Task: estimate the DFT (r2SCAN) result for Ga3Cu5Sc2 in R-3m, #166.
Answer: volume 14.7 Å³ per atom

Q: What does the study of doping limits (r²SCAN+rVV10, against HSE06's band edges) give for AlBa3As3 in Cmce, #64?
A: The n-type doping limit below the conduction-band bottom is -0.235 eV and the p-type doping limit above the valence-band top is -0.14 eV.

Q: What does DFT (r2SCAN) give for YAl2Ge2 in P-3m1?
A: The magnetic moment is 0.00 μB per atom.

Q: What does hybrid DFT (HSE06) give for double perovskite BiLaSr2O6?
A: The calculated least direct gap is 4.03 eV, the density is 6.53 g/cm³ and the energy above competing phases is -13 meV/atom.

Q: What does r²SCAN+U, scaled to measurement give for ZnCa4O5 in I4, #79?
A: The energy of Mn²⁺'s emission from r2SCAN+U is 1.82 eV.

Q: What does DFT-PBEsol give for the IrMo2B2(221) surface in Pnnm, #58?
A: The work function is 5.01 eV.

Task: estimate the rev-vdW-DF2 result for ScBiTe3 in P2/m, #10.
Answer: volume 32.4 Å³ per atom

Task: estimate the DFT (r2SCAN) result for Ca5B3N6 in Im-3m, #229.
Answer: magnetic moment 0.00 μB per atom

Q: What does DFT (r2SCAN) give for ZnNi4La2Si3 in P-4m2, #115?
A: The mean energy of a set of vacancies is 1.41 eV.

Q: What does DFT (r2SCAN) give for Cu4ZrSc5 in P4/mmm, #123 (remark: the magnetic order is undecided)?
A: The magnetic moment is 0.00 μB per atom.

Q: What does DFT (r2SCAN) give for HfGe in Fm-3m, #225?
A: The volume is 19.9 Å³ per atom.

Q: What does DFT (r2SCAN) give for Y2Si4CN6 in P21/c?
A: The volume is 11.7 Å³ per atom.

Task: estimate the the study of a defect in DD-RSH-CAM (with r²SCAN+rVV10's lattice and size correction) result for a zinc interstitial (Zn_i) in Sn2HgMgP4 in I-4, #82.
Answer: defect's deepest level by DD-RSH-CAM, from the nearer band edge 0.05 eV

Task: estimate the DFT (r2SCAN) result for the SnBaO2(10-1) surface in C2/c, #15 (remark: perhaps lowered by a distortion).
Answer: surface energy 0.28 J/m²

Q: What does DFT (r2SCAN) give for the (0001) surface of Ba3Ru2O9 in R-3m?
A: The work function is 4.12 eV.

Task: estimate the DFT (r2SCAN) result for CoTbGe in Pnma, #62.
Answer: volume 17.8 Å³ per atom